Simulation summary

Within r²SCAN with HSE06 band edges, La on Ga's site in Ga7AlAs8 (F-43m) (an ordered alloy, on the 4a site with 4 As neighbours at a mean 2.46 Å, in the growth that favours it most, with chemical potentials relative to the elements of -2.77 eV for La and -0.02 eV for Ga) (remark: not converged with the cell's size; not checked against measurements) is found to have a formation energy at the VBM for charge state +2 of 3.29 eV, a formation energy at the VBM for charge state 0 of 2.95 eV and a formation energy ΔEf with the Fermi level at the center of the bandgap of 2.95 eV.

Sn on Ga's site in GaAl3P4 (P-43m) (an ordered alloy, in the growth that favours it most, with chemical potentials relative to the elements of 0 eV for Sn and -0.94 eV for Ga) was studied in r²SCAN with HSE06 band edges + a hydrogenic model with r²SCAN's band mass (remark: not converged with the cell's size; not checked against measurements), where its formation energy at the VBM for charge state 0 equals 1.06 eV.